Calculated properties

With PBE0, we obtain for trigonal Ba₃Si₆O₆(CN₂)₃N₄ [No. 143] a magnetic moment of 0.00 μB/atom.

With Boltzmann equation in the hybrid HSE06, we obtain for Sn2Ge [P42/ncm] (temperature: 300) a mean lattice thermal conductivity at 300 K by the Boltzmann equation in HSE06 of 16.85 W/(m K), a lattice thermal conductivity in its worst direction at 300 K by the Boltzmann equation in HSE06 of 15.18 W/(m K), a ratio of the best direction's lattice thermal conductivity to the worst's at 300 K by the Boltzmann equation in HSE06 of 1.17 and a mean width of the phonons, as a share of their frequency, in HSE06 at 300 K of 0.7 %.

With r2SCAN+rVV10, we obtain for chalcopyrite AgAlSe₂ a formation energy of -0.71 eV/atom.

Calculations on GeTe2 [I-42d] with r2SCAN+rVV10 yield a magnetic moment of 0.00 μB/atom.